PBEsol gives the band of the symmetric C-H stretch of CH3 bonded to O (3 modes per cell) at the reacting site after the step O-H* + Si(nPr)(OMe)3 → O-Si(OMe)3* + C3H8 on alpha-cristobalite SiO2 (101) surface carrying 4.9 × 10¹⁴ single silanols/cm² (cell area 1.6 nm²) (remark: such values missed their lab check in r2SCAN+rVV10; the product may have lower forms) an intensity-weighted centroid of the harmonic frequencies of 2945 1/cm.

r2SCAN gives Mg on Hf's site next to N on O's site in HfO2 (Pca21) (charge +2, at a 3-fold site of O, C1 symmetry, local vibrational mode: the highest of 2) (remark: its lab check passed, but had no case like this) a harmonic wavenumber ν̃ of 1128 1/cm and a harmonic LVM frequency (defect nitrogen as ¹⁵N instead of ¹⁴N) of 1105 1/cm.

PBEsol predicts that the band of the antisymmetric C-H stretch of CH3 bonded to N (the 2nd highest in wavenumber of 3 such; 4 modes per cell) at the reacting site after the step N-H* + Hf(NMe2)4 → N-Hf(NMe2)3* + HNMe2 on β-Si3N4(10-10) with 4.5 NH2 and 4.5 NH per nm² (1.3 nm² cell) (remark: such values missed their lab check in r2SCAN+rVV10; the product may have lower forms) has an intensity-weighted centroid of the harmonic frequencies of 2876 1/cm.

PBEsol predicts that the band of the Si-C stretch of CH3 bonded to Si (one mode per cell) at the reacting site before the step Cl* + SiMe3* → SiMe3Cl (earlier: SiMe3Cl dissociates at its bond to Cl) on adsorbate-free Mo(110) (cell area 1.1 nm²) (remark: such values missed their lab check in r2SCAN+rVV10) has a band position (harmonic approximation) of 650 1/cm.

rev-vdW-DF2 predicts that the band of the C-H stretch of CH3 bonded to N (the 4th highest in wavenumber of 4 such; one mode per cell) at the reacting site after the step Ti(NMe2)4 → Ti(NMe2)3* + NMe2* on adsorbate-free Ru(0001) (cell area 1.0 nm²) (remark: such values missed their lab check in r2SCAN+rVV10; the product may have lower forms) has a band position (harmonic approximation) of 2702 1/cm.

r2SCAN gives a pair made of a hydrogen interstitial defect and niobium replacing tungsten in 2H-tungsten(IV) sulfide (P63/mmc) (2H polytype, at the measured lattice, charge 0, C2v symmetry, local vibrational mode: the 4th highest of 5, mostly of atoms other than the defect's H, in a phonon gap) (remark: its lab check passed, but had no case like this) a harmonic wavenumber ν̃ of 228 1/cm.

r²SCAN+rVV10 predicts that the band of the antisymmetric N-C stretch of CH3 bonded to N (mixed with the rock of CH3 bonded to N; 3 modes per cell) at the reacting site after the step O-H* + Hf(NMe2)4 → O-Hf(NMe2)3* + HNMe2 on OH/4H-SiC(0001) (1 ML, Si on-top sites) (cell area 1.0 nm²) (remark: an idealized termination; the product may have lower forms) has an intensity-weighted centroid of the harmonic frequencies of 1164 1/cm.

PBEsol gives a pair made of phosphorus on a lattice site and arsenic on a lattice site in α-germanium (at the measured lattice, charge 0, C3v symmetry, local vibrational mode: the only one, 2-fold degenerate) a vibrational wavenumber in the harmonic approximation using a cell with 64 sites and a single k point of 378 1/cm.

PBEsol predicts that the band of the antisymmetric deformation of CH3 bonded to C (mixed with the scissor of CH2 bonded to C and N; 4 modes per cell) at the reacting site before the step O-H* + O-SiH2(NEt2)* → (O)2SiH2* + HNEt2 (earlier: SiH2(NEt2)2 binds at O-H and loses NEt2 as HNEt2) on amorphous InGaZnO4 with 6.9 OH per nm² (1.2 nm² cell) (remark: such values missed their lab check in r2SCAN+rVV10; one small patch, and a learned potential made the glass) has an intensity-weighted centroid of the harmonic frequencies of 1411 1/cm.

PBEsol gives the band of the umbrella of GeH3 bonded to Ge (one mode per cell) at the reacting site after the step GeH4(g) → GeH3* + H* (at two bonded surface atoms (bare Ge and bare Ge)) on (110)-oriented silicon with hydrogen surface termination outside the reaction site (cell area 1.3 nm²) (remark: the product may have lower forms) a band position (harmonic approximation) of 732 1/cm.

r²SCAN+rVV10 predicts that the band of the rock of CH3 bonded to Si (the lower in wavenumber of 2 such; one mode per cell) at the reacting site after the step SiMe2(NMe2)2 → SiMe2(NMe2)* + NMe2* on bare α-Al2O3(0001) slab (cell area 1.4 nm²) (remark: such values missed their lab check in r2SCAN+rVV10; other bonds also changed, which the equation doesn't show; the product may have lower forms) has a band position (harmonic approximation) of 771 1/cm.

PBEsol predicts that the band of the less bonded S-H stretch of hydrogen-bonded SH2 bonded to Zn (2 modes per cell) at the reacting site before the step S-H* + MoO2Cl2 → S-MoO2Cl* + HCl on H2S/zb-ZnS(110) (one molecule per top-layer Zn, 1/3 dissociated into SH and H) (cell area 1.2 nm²) has an intensity-weighted centroid of the harmonic frequencies of 2221 1/cm.

RPBE at r²SCAN's lattice predicts that a pair made of a fluorine interstitial defect and indium replacing gallium in wurtzite gallium mononitride (charge -1, Cs symmetry, local vibrational mode: the 2nd highest of 7 found about its light atoms, mostly of atoms other than the defect's F) (remark: further local modes may be missing) has a harmonic wavenumber ν̃ of 813 1/cm.

PBEsol at r²SCAN's lattice gives Si on Al's site next to interstitial N in wurtzite AlN (P63mc) (charge +1, Cs symmetry, local vibrational mode: the highest of 2, mainly a stretch of N-N) a harmonic wavenumber ν̃ of 1317 1/cm.